{"compound": "La3Rh4Ga4", "space_group": "C2/m", "method": "DFT-r2SCAN", "formation energy [eV per atom]": -0.84}
{"compound": "Pb2YSbO6", "space_group": "C2/c", "method": "DFT-HSE06", "calculated least direct gap [eV]": 3.95, "calculated band gap with spin-orbit coupling [eV]": 3.69, "calculated least direct gap with spin-orbit coupling [eV]": 3.69}
{"compound": "CaLaIn", "space_group": "P3m1", "method": "DFT-r2SCAN", "wavelength (dip in reflectance) [nm]": 400, "reflectance (dip in reflectance) [%]": 43}
{"compound": "manganese distannide (MnSn2)", "space_group": "I4/mcm", "method": "DFT-r2SCAN", "unscreened plasma energy of free electrons [eV]": 3.98, "least unscreened plasma energy over polarisations [eV]": 3.06, "lowest plasmon [eV]": 14.72, "plasmonic quality −ε1/ε2 at 633 nm": 0.47, "sunlight absorbed by an opaque piece [%]": 31, "daylight through a 10 nm film [%]": 15}
{"compound": "SrLaSe2", "space_group": "R-3m", "method": "r2SCAN+rVV10", "volume [Å³ per atom]": 29.0}
{"compound": "Mn4In4Se5S5", "space_group": "Cm", "method": "r2SCAN+rVV10", "elastic constant (C44) [GPa]": 25.2, "elastic constant (C55) [GPa]": 14.4, "elastic constant (C66) [GPa]": 9.5, "elastic constant (C15) [GPa]": 2.7, "elastic constant (C25) [GPa]": -0.4, "elastic constant (C35) [GPa]": -11.8}
{"compound": "RbPdAlF6", "space_group": "Pnma", "method": "DFT-r2SCAN", "mean Bader basin volume (Rb) [Å³]": 27.4, "mean Bader basin volume (Pd) [Å³]": 14.6, "mean Bader basin volume (Al) [Å³]": 3.0, "mean Bader basin volume (F) [Å³]": 14.1}
{"compound": "NaAg2RhF8", "space_group": "P-1", "method": "DFT-HSE06", "calculated least direct gap [eV]": 0.70}
{"compound": "Y3Ru2Sn3", "space_group": "C2/m", "method": "DFT-r2SCAN", "states at the Fermi level per eV per atom of its element (Y 4d)": 0.32, "states at the Fermi level per eV per atom of its element (Ru 4d)": 0.71, "states at the Fermi level per eV per atom of its element (Sn 5s)": 0.051, "states at the Fermi level per eV per atom of its element (Sn 5p)": 0.36}
{"compound": "Ba6As3Br2Cl", "space_group": "P-3m1", "method": "r2SCAN+rVV10", "quadrupole coupling size (Cl) [MHz]": 3.63, "highest NQR line (Cl) [MHz]": 1.82}
{"compound": "BaSr2Pd2", "space_group": "Cmc21", "method": "r2SCAN+rVV10", "interband ε2 (0.5 eV)": 33, "interband ε2 (0.75 eV)": 44, "interband ε2 (1 eV)": 29, "interband ε2 (1.25 eV)": 19, "interband ε2 (1.5 eV)": 16, "interband ε2 (2 eV)": 9.6}
{"compound": "K2Li2ZrS4", "space_group": "C2/m", "method": "DFT-HSE06", "calculated band gap [eV]": 2.22}
{"compound": "Li2U4W4O25", "space_group": "C2/c", "method": "DFT-r2SCAN", "electrons per atom (filled shells, U 6d)": 1.6, "band centre from the valence band top (filled shells, U 6d) [eV]": -3.24, "electrons per atom (filled shells, U 5f)": 2.5, "band centre from the valence band top (filled shells, U 5f) [eV]": -1.78, "electrons per atom (filled shells, W 5d)": 3.1, "band centre from the valence band top (filled shells, W 5d) [eV]": -3.96}
{"compound": "Au5Zn3", "space_group": "Immm", "method": "DFT-r2SCAN", "reflectance (450 nm) [%]": 61, "reflectance (550 nm) [%]": 71, "reflectance (633 nm) [%]": 78, "reflectance (650 nm) [%]": 80}
{"compound": "TlCu6O8I", "space_group": "Fm-3m", "method": "DFT-r2SCAN", "field gradient Vzz (Tl) [×10²¹ V/m²]": 0.00, "field gradient Vzz (Cu) [×10²¹ V/m²]": -6.84, "field gradient's asymmetry (Cu)": 0.14, "quadrupole coupling size (Cu) [MHz]": 36.4, "highest NQR line (Cu) [MHz]": 18.3, "field gradient Vzz (I) [×10²¹ V/m²]": 0.00}
{"compound": "YHfPt4Ga2", "space_group": "P-6m2", "method": "DFT-r2SCAN", "unscreened plasma energy of free electrons [eV]": 4.59, "least unscreened plasma energy over polarisations [eV]": 2.58, "lowest plasmon [eV]": 13.98, "sunlight absorbed by an opaque piece [%]": 45, "daylight through a 10 nm film [%]": 35, "width of hyperbolic range [eV]": 0.00}